According to LDA, a (001) slab of PbBiO2F (P2_1/m, No. 11) (14.4 Å thick layer) has a valence band maximum below the vacuum level of 4.94 eV.
According to HSE06, a (111) slab of lithium hexahydridoplatinate(IV) (Fm-3m, No. 225) (7.6 Å thick layer) has a valence band maximum below the vacuum level of 6.86 eV.
According to r2SCAN, a neutral S vacancy in a sheet of GaSF (48-atom cell) (remark: doubtful) has a valence band maximum below the vacuum level of 6.79 eV.
At the HISS level, the (11-20) surface of Pb2CdSeTe2 (P3m1) (10.9 Å film) shows a valence band maximum below the vacuum level of 5.39 eV.